First-principles data

| formula | space group | system | method | surface energy [J m⁻²] |
|---|---|---|---|---|
| tetragonal Ru₂TiSb | I4/mmm, No. 139 | (100)-oriented surface | r2SCAN+rVV10 | 1.21 |
| Rb2MgGeTe4 | C2/c | (10-1) surface | r2SCAN+rVV10 | 0.25 |
| monoclinic NaSbSe₂ | C2/c, No. 15 | (221)-oriented surface | r2SCAN | 0.23 |
| tetragonal ordered Hf₀.₅Zr₀.₅RhSb | P4̄m2, No. 115 | (110)-oriented surface | r2SCAN | 1.81 |